{"compound": "Ca3As2", "space_group": "P-3m1", "method": "r2SCAN meta-GGA", "r2SCAN gap without the coupling [eV]": 1.50}
{"compound": "Sb3PoO9", "space_group": "Cmcm", "method": "r2SCAN meta-GGA", "hole mass (along c) [m_e]": 2.9, "hole mass (along b) [m_e]": 6.2, "hole mass (along a) [m_e]": 8.2}
{"compound": "ZrReSi", "space_group": "P-62m", "method": "r2SCAN meta-GGA", "interband ε2 (0.5 eV)": 24, "interband ε2 (0.75 eV)": 11, "interband ε2 (1 eV)": 15, "interband ε2 (1.25 eV)": 12, "interband ε2 (1.5 eV)": 15, "interband ε2 (2 eV)": 22}
{"compound": "La4SnTe2S", "space_group": "Imma", "method": "r2SCAN+rVV10", "electrons per atom (filled shells, La 5d)": 2.1, "band centre from the Fermi level (filled shells, La 5d) [eV]": -2.75, "electrons per atom (filled shells, La 4f)": 0.2, "band centre from the Fermi level (filled shells, La 4f) [eV]": -1.97, "electrons per atom (filled shells, Sn 5s)": 1.3, "band centre from the Fermi level (filled shells, Sn 5s) [eV]": -6.99}
{"compound": "MnRu5Ga4", "space_group": "P4/mmm", "method": "r2SCAN meta-GGA", "elastic constant (C11) [GPa]": 334, "elastic constant (C12) [GPa]": 166, "elastic constant (C13) [GPa]": 166, "elastic constant (C33) [GPa]": 337, "elastic constant (C44) [GPa]": 132, "elastic constant (C66) [GPa]": 136}
{"compound": "BaPbI4", "space_group": "C2/m", "method": "r2SCAN+rVV10", "hole density of states mass [m_e]": 2.9, "effective density of valence states at 300 K [per cm³]": 1.2e+20, "distance to the next valence band [eV]": 0.26}
{"compound": "WPt2Au", "space_group": "P4/mmm", "method": "r2SCAN meta-GGA", "volume [Å³ per atom]": 16}
{"compound": "KYP4O12", "space_group": "P21", "method": "r2SCAN meta-GGA", "bulk modulus [GPa]": 56}
{"compound": "MgHfRhIr", "space_group": "F-43m", "method": "r2SCAN meta-GGA", "interband ε2 (0.5 eV)": 121, "interband ε2 (0.75 eV)": 78, "interband ε2 (1 eV)": 55, "interband ε2 (1.25 eV)": 37, "interband ε2 (1.5 eV)": 24, "interband ε2 (2 eV)": 10}
{"compound": "BaNi3Sb2", "space_group": "C2/m", "method": "r2SCAN meta-GGA", "interband ε2 (0.5 eV)": 56, "interband ε2 (0.75 eV)": 38, "interband ε2 (1 eV)": 24, "interband ε2 (1.25 eV)": 16, "interband ε2 (1.5 eV)": 12, "interband ε2 (2 eV)": 11}
{"compound": "Zr2NbTe4", "space_group": "C2/m", "method": "r2SCAN+rVV10", "states at the Fermi level [per eV per atom]": 0.38}
{"compound": "Ba3FeNb2O9", "space_group": "C2/m", "method": "r2SCAN+U shifted to the HSE06 gap", "refractive index at 589 nm (at 38° from c)": 2.32, "refractive index at 589 nm (at 18° from b)": 2.36, "refractive index at 589 nm (at 41° from a)": 2.41}